KReF6 [R-3m, no. 166]
functional: DFT (r2SCAN)
effective valence band density of states (300 K): 6.3e+20 cm^-3
ΔE to next VB (same spin): 0.02 eV

Ag5In2F12 [C2/m]
functional: DFT (r2SCAN)
effective valence band density of states (300 K): 1.1e+21 cm^-3
ΔE to next VB (same spin): 0.05 eV
splitting between the highest spin-up and highest spin-down valence states: 0.02 eV

KYbP2O7 [P21/c, no. 14]
functional: DFT (r2SCAN)
effective valence band density of states (300 K): 3.5e+20 cm^-3
ΔE to next VB (same spin): 0.00 eV
splitting between the highest spin-up and highest spin-down valence states: 0.45 eV

KMgNiIO6 [P312]
functional: DFT (r2SCAN)
effective valence band density of states (300 K): 7.8e+20 cm^-3
ΔE to next VB (same spin): 0.00 eV
splitting between the highest spin-up and highest spin-down valence states: 0.06 eV

AcRhPuO6 [P312]
functional: DFT (r2SCAN)
effective valence band density of states (300 K): 2.8e+20 cm^-3
ΔE to next VB (same spin): 0.12 eV
splitting between the highest spin-up and highest spin-down valence states: 0.24 eV

CsNp(AsO4)2 [P-3, no. 147]
functional: DFT (r2SCAN)
effective valence band density of states (300 K): 1.1e+21 cm^-3
ΔE to next VB (same spin): 0.35 eV
splitting between the highest spin-up and highest spin-down valence states: 1.04 eV

KNa2GdI6 [C2, no. 5]
functional: r2SCAN+rVV10
effective valence band density of states (300 K): 7.2e+19 cm^-3
ΔE to next VB (same spin): 0.01 eV
splitting between the highest spin-up and highest spin-down valence states: 0.08 eV

NaBaMnCl6 [C2]
functional: r2SCAN+U+rVV10
effective valence band density of states (300 K): 6.7e+20 cm^-3
ΔE to next VB (same spin): 0.41 eV
splitting between the highest spin-up and highest spin-down valence states: 0.51 eV

Li3Ni2Fe2O8 [P-1, no. 2]
functional: r2SCAN+U
effective valence band density of states (300 K): 3.7e+19 cm^-3
ΔE to next VB (same spin): 0.13 eV
splitting between the highest spin-up and highest spin-down valence states: 0.85 eV

Rb3Er3PuS8 [R-3m, no. 166]
functional: r2SCAN+rVV10
effective valence band density of states (300 K): 7.4e+19 cm^-3
ΔE to next VB (same spin): 0.00 eV
splitting between the highest spin-up and highest spin-down valence states: 0.44 eV

WP3O9 [Cc, no. 9]
functional: r2SCAN+U
effective valence band density of states (300 K): 2.5e+20 cm^-3
ΔE to next VB (same spin): 0.00 eV
splitting between the highest spin-up and highest spin-down valence states: 2.68 eV

Rb4BaPu3O12 [Im-3m, no. 229]
functional: DFT (r2SCAN)
effective valence band density of states (300 K): 3.7e+19 cm^-3
ΔE to next VB (same spin): 0.25 eV
splitting between the highest spin-up and highest spin-down valence states: 1.13 eV